First-principles data

Compound	System	Functional	Remark	Result
interstitial Cu in amorphous LaAlO$_3$	+1 charge state, average over supercells	PBEsol on r2SCAN geometries	not checked against measurements; a learned potential made the glass	activation barrier for moving 10 Å from the ground-state site 1.53 eV
gas-phase dissociative ionization e⁻ + Sn(NMe2)4 → Sn(NMe2)3⁺ + NMe2 + 2 e⁻	-	r2SCAN-D4//ωB97X-D3(BJ)	not checked against measurements	0 K thermochemical limit for the reaction 8.39 eV
neutral Mn atom interacting with a neutral Ni atom in vacuum	lowest-energy state found, μ > 0 for Ni(δ+) polarity	scalar-relativistic r2SCAN	-	dipole moment μ at an interatomic distance of 1.2 Å -2.26 D; dipole moment μ at an interatomic distance of 1.3 Å -0.70 D; dipole moment μ at an interatomic distance of 1.4 Å -0.82 D; dipole moment μ at an interatomic distance of 1.5 Å -0.88 D; dipole moment μ at an interatomic distance of 1.6 Å -0.86 D; dipole moment μ at an interatomic distance of 1.8 Å -0.86 D
MoOCl$_4$(ads) → MoOCl$_3$(ads) + Cl(ads) on tetragonal MoSi$_2$(112) (Si termination, Si precoverage 16.9 nm⁻²)	surface cell area 1.24 nm²	rev-vdW-DF2	the layer has a lower arrangement that the search missed; the saddle has no imaginary mode on a rigid slab; the surface itself rearranges; counts from the reactant's rearranged layer; the saddle is mainly another motion than the bond's breaking	molybdenum-chlorine distance in the activated complex (bond being broken) 3.98 Å; net adsorbate charge at the transition state from Bader analysis -1.90 e; ZPVE correction to the forward barrier height -0.01 eV
amorphous MoO3 with 4.1 OH per nm² (a model of molybdenum's native oxide)	reaction O-H* + Hf(NMe2)4 → O-Hf(NMe2)3* + HNMe2 (Hf(NMe2)4 = tetrakis(dimethylamido)hafnium) at a full inhibitor layer of aniline (bound by aniline + OH* → C6H6N* + H2O; 2.7 per nm²), 1.46 nm² cell	rev-vdW-DF2//r2SCAN+rVV10	not checked against measurements; a structure isn't fully relaxed; from a constrained structure, not a true saddle; its electronic state is in doubt; one patch of a glass that a learned potential made	saddle-point energy relative to the isolated reactants -0.31 eV; activation barrier from the adsorbed state 1.19 eV
Langmuir–Hinshelwood step CuI(ad) + Al(CH$_3$CH(CH$_2$)CH$_3$)2(ad) → Cu(ad) + Al(CH$_3$CH(CH$_2$)CH$_3$)2I(ad) on Al-terminated θ-CuAl$_2$(001)	-	harmonic transition-state theory on rev-vdW-DF2	this method missed its lab check on barriers; the surface itself rearranges; the barrier may be too low, as DFT didn't follow the whole path	log10 of the reverse rate coefficient in s⁻¹ per surface site at 300 °C, for unit coverages of the reacting species 5.1
rutile TiO$_2$ with 1 Ti replaced by Si in a supercell of 8 formula units	single-domain pseudomorphic (101) film on SnO$_2$, P1 symmetry, referred to the ideal rutile axes, at constant strain and 0 K	r2SCAN+rVV10 with PBEsol's Born charges and ε∞	this method missed its lab check; the cell is polar, so this may be a frozen ferroelectric's response; r2SCAN+rVV10 missed a lab check of how strain shifts anatase's soft mode; undoped rutile TiO2 comes out much too soft	induced out-of-plane polarisation at a field of 1 MV/cm, in the softer sense 4.78 μC/cm2; energy density ∫E dP on charging to 1 MV/cm in the softer of the two out-of-plane directions 2.40 J/cm³
interstitial O in amorphous In-Ga oxide (In:Ga = 1:5)	at a site where it rests at charge 0 as a peroxide ion, with O bonded to Ga at 1.88 Å, In at 2.13 Å, and O bonded to Ga at 1.86 Å	HISS	a learned potential made the glass; not checked against measurements, and a related check on crystals missed; a single hole may be bound too weakly; one site in one model; includes a lasting rearrangement of the glass	(2−/−) double acceptor level below the conduction band 2.06 eV; (2−/−) double acceptor level above the valence band 2.07 eV